Simulation summary

[r²SCAN] ZrTi3N (space group No. 221): computed energy band gap = 0.00 eV
[r²SCAN+rVV10] NaCo(SO4)2 (space group No. 12), spin-restricted: mass density = 3.43 g/cm³, cohesive energy of the solid = 4.49 eV/atom